Simulation summary

Formula  Space group  Theory  Result
AuSeO3  #2  HSE06  computed energy gap 2.29 eV
(NH4)2Fe(C2O4)Cl3·2H2O  #11  r2SCAN+U+rVV10  Bader partial charge averaged over N sites -1.18 e; Bader partial charge averaged over H sites 0.54 e; Bader partial charge averaged over Fe sites 1.84 e; Bader partial charge averaged over C sites 1.74 e; Bader partial charge averaged over O sites -1.25 e; Bader partial charge averaged over Cl sites -0.67 e
NiCrF6  #148  r2SCAN+U  hydrostatic pressure coefficient of the energy gap -5.1 meV/GPa; computed derivative of the band gap with respect to ln V 0.17 eV; computed volume deformation potential of the minimum direct band gap 0.21 eV; slope of ln(magnetic moment) vs. ln(volume) -0.01; bulk modulus 33.3 GPa
Na3Tl3CrBr8  C2/m  r2SCAN+U+rVV10  electron occupation of the 6s subshell per thallium atom 1.9; centroid of the occupied Tl 6s PDOS (E_VBM = 0) -4.54 eV; electron occupation of the 6p subshell per thallium atom 0.8; electron occupation of the 3d subshell per chromium atom 4.6; centroid of the occupied Cr 3d PDOS (E_VBM = 0) -1.86 eV; electron occupation of the 4p subshell per bromine atom 5.5
Sc3Ni6Zn2  #229  r2SCAN  magnitude of the Ni quadrupole coupling constant 15.1 MHz; highest nuclear quadrupole resonance frequency of nickel 8.22 MHz; electric field gradient Vzz at Zn 6.78 ×10²¹ V/m²; electric field gradient asymmetry η at the zinc nucleus 0.00; magnitude of the Zn quadrupole coupling constant 20.0 MHz; highest nuclear quadrupole resonance frequency of zinc 6.00 MHz
CaNiNpO6  #15  r2SCAN+U  magnetic moment 0.00 μB per atom
LuYCr2O8  F222  r2SCAN+U  Cr–O nearest-neighbor distance 1.69 angstrom; Lu–O nearest-neighbor distance 2.27 angstrom; Y–O nearest-neighbor distance 2.29 angstrom
CsTlGeBr2Cl2  I4mm  r2SCAN+rVV10 shifted to the HSE06 gap  computed onset–gap separation (E_onset − E_gap) 0.01 eV; threshold energy for direct absorption of 10 per micrometer 2.46 eV; direct-transition absorption coefficient α(589 nm) 0.00 per μm; ideal solar cell efficiency for a 0.5 μm thick absorber with direct absorption only 19.0 %
Rb2Nb3O5Cl7  #15  r2SCAN  Bader partial charge averaged over Rb sites 0.89 e; Bader partial charge averaged over Nb sites 2.75 e; Bader partial charge averaged over O sites -1.09 e; Bader partial charge averaged over Cl sites -0.65 e
KCuAm2S4  #63  r2SCAN  ⟨V_Bader⟩(K) 20.9 Å³; ⟨V_Bader⟩(Cu) 13.4 Å³; ⟨V_Bader⟩(Am) 20.2 Å³; ⟨V_Bader⟩(S) 29.1 Å³
LaNi2  #12  r2SCAN  real part of the relative permittivity at 633 nm 1.4; ε″(633 nm) 23
Rb3Mn2GeBr9  #164  r2SCAN+U+rVV10  magnitude of the Ge quadrupole coupling constant 0.226 MHz; highest nuclear quadrupole resonance frequency of germanium 0.038 MHz
NaCeO2  #141  r2SCAN+U  magnetic moment 0.00 μB per atom
Mg2NiGe  #194  r2SCAN  electronic density of states at the Fermi level N(EF) 0.35 per eV per atom
ZnIrSbO6  P42nm  r2SCAN shifted to the HSE06 gap  computed onset–gap separation (E_onset − E_gap) 0.14 eV; threshold energy for direct absorption of 10 per micrometer 2.10 eV; direct-transition absorption coefficient α(589 nm) 10 per μm; ideal solar cell efficiency for a 0.5 μm thick absorber with direct absorption only 23.0 %
Ca2AgScSe4  #10  r2SCAN  Sc–Se nearest-neighbor distance 2.73 angstrom; Ag–Se nearest-neighbor distance 2.86 angstrom; Ca–Se nearest-neighbor distance 2.87 angstrom